Calculated properties

Task: estimate the HISS result for an undercoordinated Si atom with three C neighbours near the interface of 4H-SiC/SiO<sub>2</sub> on the polar faces of the 4H-SiC (0.8 Å into the 4H-SiC from interface 1, the Si face, (0001), of 4H-SiC against SiO2, total charge 0, reaction: Si-H + NH3 → Si-NH2 + H2) (remark: one path at one site in one model; the bonds that change differ from those named; more than one step, with one saddle converged; not checked against measurements).
Answer: forward barrier 1.87 eV and reverse barrier 1.63 eV

Q: What does r2SCAN give for an N dangling bond (backed by two Si) near the interface of Si<sub>3</sub>N<sub>4</sub> on the polar faces of Al<sub>0.25</sub>Ga<sub>0.75</sub>N (2.4 Å into the amorphous Si3N4 from interface 2, the N face, (000-1), of Al0.25Ga0.75N against Si3N4, total charge 0, reaction: N• + H2 → N-H + H) (remark: one path at one site in one model; an end point may not be fully relaxed; not checked against measurements)?
A: The forward barrier is 0.92 eV.

Task: estimate the HSE06 result for a regular Si-Si bond near the interface of SiO2 on Si0.75Ge0.25(001) strained to Si (1.6 Å into the Si0.75Ge0.25 from interface 1, total charge 0, reaction: Si-Si + NH3 → Si-NH2 + H-Si) (remark: one path at one site in one model; the bonds that change differ from those named; the start differs between HSE06 and r2SCAN; not checked against measurements).
Answer: forward barrier 2.64 eV and reaction energy (final less initial state) 0.94 eV

Task: estimate the HISS result for Ge dangling bond back-bonded to two Ge and one O near the Al<sub>2</sub>O<sub>3</sub>/Ge(001) interface (0.9 Å into the Ge from interface 1, the upper (001) face of Ge against Al2O3, total charge 0, reaction: Ge• + H2 → Ge-H + H) (remark: one path at one site in one model; the released atom ends up bonded, not free; not checked against measurements).
Answer: forward barrier 0.83 eV